At the DD-PBE0 on HSE06 geometries level, Sn incorporated on the Ge sublattice neighboring a Si vacancy in zincblende Si0.5Ge0.5 (an ordered alloy, charge 0, spin 1, about C3v symmetry, nucleus: Si with 3 Ge at 2.39 to 2.44 Å and 1 Sn at 2.70 Å, 4.31 Å from the atom with the most spin, mean of 3 alike) (remark: the ground state is unsure; probably depends on the cell's size; the isotropic part lacks core polarization) shows an isotropic HFCC of ²⁹Si of -21.2 MHz and an axial component b of the ²⁹Si hyperfine tensor (A∥ = a + 2b) of -3.82 MHz. According to PBEsol on HSE06 geometries, vanadium incorporated on the Si sublattice neighboring a C interstitial in 4H-silicon carbide [P6_3mc] (4H polytype, charge +1, spin 1, on the quasi-cubic site of Si, about C3v symmetry, nucleus: Si with 4 C at 1.86 to 1.92 Å, 3.93 Å from the atom with the most spin, mean of 3 alike) (remark: the ground state is unsure; the isotropic part lacks core polarization) has an isotropic HFCC of ²⁹Si of -12.8 MHz and an axial component b of the ²⁹Si hyperfine tensor (A∥ = a + 2b) of -1.75 MHz. At the r2SCAN on HSE06 geometries level, a substitutional Au impurity neighboring a Cr interstitial defect in silicon (Si) (charge -1, spin 2, about Cs symmetry, nucleus: Si with 4 Si at 2.32 to 2.44 Å and 1 Cr at 2.49 Å, 2.49 Å from the atom with the most spin, mean of 2 alike) (remark: sensitive to the k-mesh; the isotropic part lacks core polarization) shows an isotropic HFCC of ²⁹Si of 7.83 MHz and an axial component b of the ²⁹Si hyperfine tensor (A∥ = a + 2b) of 1.46 MHz. At the r2SCAN on HSE06 geometries level, Al incorporated on the Si sublattice neighboring a Si-on-Hf antisite defect in hafnon (hafnium orthosilicate) (charge 0, spin 1/2, about C1 symmetry, nucleus: Si with 6 O at 1.78 to 1.93 Å and 1 Si at 2.62 Å, part of the defect, 1.78 Å from the atom with the most spin) (remark: a lower, rearranged state exists; the isotropic part lacks core polarization) shows an isotropic HFCC of ²⁹Si of 20.9 MHz and an axial component b of the ²⁹Si hyperfine tensor (A∥ = a + 2b) of -0.32 MHz. According to PBEsol on HSE06 geometries, B on Si's site next to Ge on Si's site in β-Si3N4 [P63/m] (charge 0, spin 1/2, about Cs symmetry, nucleus: Si with 4 N at 1.73 to 1.76 Å, 3.22 Å from the atom with the most spin, mean of 2 alike) (remark: the isotropic part lacks core polarization) has an isotropic HFCC of ²⁹Si of 4.75 MHz and an axial component b of the ²⁹Si hyperfine tensor (A∥ = a + 2b) of -0.43 MHz. According to r2SCAN on HSE06 geometries, S incorporated on the O sublattice neighboring an O vacancy in α-quartz silicon dioxide [P3_221] (charge -1, spin 1/2, about C1 symmetry, nucleus: Si with 2 O at 1.66 to 1.69 Å, 1 S at 2.15 Å and 1 Si at 2.37 Å, with the most spin) (remark: a lower, rearranged state exists; the isotropic part lacks core polarization) has an isotropic HFCC of ²⁹Si of -584 MHz and an axial component b of the ²⁹Si hyperfine tensor (A∥ = a + 2b) of -26.3 MHz. At the r2SCAN on HSE06 geometries level, Al incorporated on the Si sublattice neighboring P incorporated on the Si sublattice in sinoite (disilicon dinitride oxide) (charge -1, spin 1/2, about C1 symmetry, nucleus: Si with 1 O at 1.62 Å and 3 N at 1.71 to 1.73 Å, 2.98 Å from the atom with the most spin) (remark: this charge is never the stable one; the isotropic part lacks core polarization) shows an isotropic HFCC of ²⁹Si of -18.1 MHz and an axial component b of the ²⁹Si hyperfine tensor (A∥ = a + 2b) of -1.34 MHz.